crystal	case	theory	remark	result
Ca-doped Al$_{0.75}$Sc$_{0.25}$N in the planar-constrained layered hexagonal phase (6.25% cation substitution, compensating vacancies at 2.08% of N sites)	σ = 0, single SQS configuration, Al$_{33}$Sc$_{12}$Ca$_3$N$_{47}$	HSE06 on r²SCAN+rVV10 geometries	not checked against measurements	valence-band-edge shift from the wurtzite phase, referenced to the anions 0.83 eV; conduction-band offset relative to the wurtzite phase, aligned at the anions 0.01 eV
freestanding (001)-oriented film of θ-phase Al$_2$O$_3$ (C2/m, 4 cation layers thick)	indexing cell: 11.8 × 2.9 × 5.6 Å, adsorbates: none	HSE06 on r²SCAN+rVV10 geometries	not checked against measurements; it may have no barrier to the lower form; only metastable	E$_{surf}$ (mean of both faces) 2.38 J/m2; energy relative to the bulk α (corundum, R-3c) phase 679.0 meV per cation; absolute vacuum-level difference between the two surfaces 0.00 eV
aqueous-phase [GaF$_4$(H$_2$O)$_2$]−	octahedral, S = 0	ωB97M-V/SMD//B3LYP-D4 with no outer waters	-	highest occupied molecular orbital (HOMO) energy -11.755 eV; lowest unoccupied molecular orbital (LUMO) energy (state may be diffuse) 0.581 eV; ΔG$_{solv}$ (implicit solvent) -389.4 kJ mol⁻¹; electric dipole moment μ (centre-of-mass origin) 14.26 D
amorphous InGaZnO$_4$ (a-InGaZnO$_4$)	O atom (neighbours Ga at 1.80 Å (which has 4 O), Zn at 1.86 Å (4 O), Zn at 1.94 Å (4 O); 2.52 Å from the defect) at an O vacancy (charge +2; the missing O was bonded to 1 In, 1 Ga and 1 Zn; nearest metals In at 1.7 Å, Zn at 2.1 Å, Zn at 3.0 Å, Ga at 3.1 Å and Ga at 3.4 Å)	LAK ΔSCF on r²SCAN geometries	not checked against measurements; a learned potential made the glass; includes a lasting rearrangement of the glass; without the cell's charged background, about 0.2 eV higher per unit of positive charge	O 1s core-level shift (CLS) from the mean O binding energy in the pristine film -0.03 eV
reaction Ti(CH3CH(CH2)CH3)CpCl2* → Ti(CH3C(CH2)CH3)CpCl2* + H* on Al-terminated Al3Ti(110)	-	r²SCAN+rVV10//rev-vdW-DF2	the same calculation in rev-vdW-DF2 missed its lab check; the barrier may be too low, as DFT didn't follow the whole path	energy barrier for the surface reaction from the adsorbed initial state 0.74 eV
β-silicon nitride	vacancy-Ti pair (Va$_{\mathrm{N}}$–Ti$_{\mathrm{Si}}$), charge -3, spin 1, on the N site with 3 Si at a mean 1.74 Å, about Cs symmetry, nucleus: Si with 4 N at 1.67 to 1.74 Å, 4.96 Å from the atom with the most spin, mean of 2 alike	hybrid DFT (HSE06)	the ground state is unsure; the isotropic part lacks core polarization	²⁹Si principal hyperfine coupling constant (smallest in magnitude) -7.07 MHz; ²⁹Si principal hyperfine coupling constant (intermediate in magnitude) -7.18 MHz; largest-magnitude principal component of A(²⁹Si) -8.65 MHz
Si(CH$_3$)$_3$ on Mo(110)	-	rev-vdW-DF2	-	shortest C–Mo bond length between adsorbate and surface 2.63 Å; shortest H–Mo bond length between adsorbate and surface 2.12 Å; shortest Si–Mo bond length between adsorbate and surface 2.63 Å; longest carbon-silicon bond length in the adsorbate 1.93 Å
electron-attachment-induced SiH$_3$ loss from gas-phase Ti(SiH$_3$)Cl$_3$ giving TiCl$_3$⁻	-	r²SCAN-D4//ωB97X-D3(BJ)	not checked against measurements	reaction threshold energy from thermochemistry at 0 K -0.11 eV